Simulation summary

WC predicts that an isolated sheet of Ge2SSe (-1% biaxial strain in its plane) has an electron affinity (EA) of 3.35 eV.

HSE06@PBE gives an isolated sheet of Hf2Pt2Se3S5 (+3% biaxial strain in its plane) an electron affinity (EA) of 4.48 eV.

PW91 predicts that an isolated sheet of SnSe (tin selenide) (+1% biaxial strain in its plane) has an electron affinity (EA) of 3.48 eV.

GGA-PBEsol gives an isolated sheet of PtZrSnSe6 (platinum zirconium tin selenide) an electron affinity (EA) of 4.99 eV.

GGA-PBEsol gives a sheet of GaSe (+1.5% biaxial strain in its plane) an electron affinity (EA) of 4.02 eV.

rev-vdW-DF2 gives an isolated sheet of SnGeSe2 an electron affinity (EA) of 4.15 eV.

GGA-PBEsol predicts that an isolated sheet of BiSbSeTe2 (+3% uniaxial strain along a shortest lattice vector) has an electron affinity (EA) of 4.69 eV.

r²SCAN predicts that a sheet of MnBi2Te4 has an electron affinity (EA) of 3.90 eV.

GGA-PBEsol predicts that an isolated sheet of HfSSe has an electron affinity (EA) of 5.08 eV.

r²SCAN predicts that an isolated sheet of WSSe (remark: doubtful) has an electron affinity (EA) of 4.22 eV.

PBE+D3(BJ) gives a sheet of Bi2Te3 (+2% biaxial strain in its plane) an electron affinity (EA) of 4.66 eV.

HSE06 gives an isolated sheet of PbCl2 (lead chloride) (+0.5% uniaxial strain along a shortest lattice vector) an electron affinity (EA) of 3.89 eV.

r2SCAN+D3(BJ) gives a sheet of Sb2Te3 an electron affinity (EA) of 4.16 eV.

BLYP predicts that an isolated sheet of BiTeI (-1% biaxial strain in its plane) (remark: doubtful) has an electron affinity (EA) of 4.29 eV.

HSE06@PBE gives an isolated sheet of Ga3As3H2 (remark: doubtful) an electron affinity (EA) of 2.56 eV.

r²SCAN predicts that a sheet of AlN has an electron affinity (EA) of 2.09 eV.